Computed values

Crystal  Symmetry  System  Functional  E − E_fcc [meV atom⁻¹]
hcp Ag  P63/mmc  started as hcp  MEAM (force field)  4.61
hcp Ca  P63/mmc  started as Cmcm  MEAM (force field)  5.02